{"compound": "gas-phase dissociative ionization e⁻ + InMe(tBu) → InMe⁺ + tBu + 2 e⁻", "method": "PBE0-D3(BJ)//ωB97X-D3(BJ)", "remark": "not checked against measurements", "thermochemical threshold energy at 0 K [eV]": 7.90}